Formula  Space group  Case  Method  Bulk resistivity at room temperature [μΩ·cm]  measured
WRh2  Cmcm  -  r2SCAN  22  -
AlAgV₄C₂  P6̄m2  -  PBEsol  24  -
bcc vanadium  -  -1.5% axial strain in the [111] direction  PBEsol  25  unstrained V (Im-3m): resistivity 20 μΩ cm (293 K)
In₂LiIr  Fm3̄m  at the lattice parameters of IrRhIn₂  r2SCAN  8  -